First-principles data

bilayer of GaSe-type Ga2SSe (S-Ga-Ga-Se from the bottom) on GaSe in AbbA CbbC stacking, stacking notation starts at the bottom, capitals mark anions, common in-plane lattice imposed on the layers by HSE06 on r²SCAN+rVV10 geometries (remark: not checked against measurements) => VBM relative to the vacuum level above (at 0.14 of the way from Γ to K) -5.931 eV, wavefunction weight on layer 1 from the bottom at the valence band edge Ev 63 %, wavefunction weight on layer 2 from the bottom at the valence band edge Ev 37 %, Γ-point CB edge position vs. top vacuum level -3.466 eV, contribution of layer 1 from the bottom to the conduction band minimum 10 %, contribution of layer 2 from the bottom to the conduction band minimum 90 %
free-standing HfO2 slab (parent phase: tetragonal P42/nmc, orientation: (001), cation layers: 6), +3% biaxially strained bare slab, indexed to a 3.6 × 3.6 × 5.2 Å cell by r²SCAN+rVV10 (remark: not checked against measurements; it may have no barrier to the lower form; only metastable; the k-mesh can miss a band edge) => average ionization potential of the two surfaces 7.41 eV, electron affinity referenced to the mean vacuum level of the two surfaces 3.05 eV, calculated band gap Eg (counting any surface states) 4.36 eV
loss of one F atom from adsorbed SiHF2 to the surface, forming SiHF* and F*, on Si-terminated Mo5Si3(110) by r²SCAN+rVV10//rev-vdW-DF2 (remark: the same calculation in rev-vdW-DF2 missed its lab check) => reaction barrier measured from the adsorbed reactant 1.18 eV
zircon (ZrSiO4), pair made of a Si-site vacancy and an O-site vacancy, charge -1, spin 1/2, about C1 symmetry, nucleus: Si with 4 O at 1.62 to 1.63 Å, 3.74 Å from the atom with the most spin by HSE06 (remark: this charge is never the stable one) => ∫(ρ↑ − ρ↓) dV over the atom's Voronoi cell 0.009 electrons, s-projected spin magnetization within the atom's PAW sphere 0.003 electrons, PAW-sphere p spin population of the atom 0.006 electrons, Nd↑ − Nd↓ in the atom's PAW sphere 0.003 electrons
amorphous Y2Si2O7, reaction Si-O + NH3 → Si-NH2 + H-O of one molecule with one Si-O bond, at one 1.67 Å bond picked as typical, with the attacked Si bonded to 4 O, and the leaving O to 2 Si at an angle of 123° to the bond by r²SCAN+rVV10 (remark: a learned potential made the glass; other bonds change too; rough, as the saddle's unstable mode wasn't resolved) => zero-point correction to ETS, with the free gas and the empty glass as reference 0.12 eV
transition state for O penetration into the Al-terminated NiAl(100) surface, θ_O = 1.5 atoms/nm², between the lowest surface minimum and the lowest subsurface minimum at depth ≤ 2.15 Å by rev-vdW-DF2 (remark: run without spin, though it may be magnetic) => O vib. freq. (fixed host, lower of 2 modes ⊥ to path) 240 cm-1, higher of the two O vibrational frequencies perpendicular to the path (host atoms fixed) 518 cm-1
wet-etch reaction in which aqueous F⁻ breaks the Si-Si bond of silicon modeled as a SiF3-SiH2F cluster, 3 extra explicit H2O, [etchant] = 1 M, associative pathway by LC-ωPBE-D3(BJ)/SMD//B3LYP-D4 (remark: this method missed its lab check; rough, as its top isn't a saddle) => activation free energy at 25 °C (largest rise from the reactants or any earlier minimum) 94.5 kJ mol⁻¹, log10 of the Eyring rate constant per bond (s⁻¹) at 25 °C and 1 M etchant -3.8
wurtzite AlN (P63mc), S on N's site next to interstitial N, charge 0, Cs symmetry by r2SCAN => S–N bond length at the defect (72-site supercell, single k-point) 1.683 angstrom, total magnetic moment (spin contribution) 0 Bohr magnetons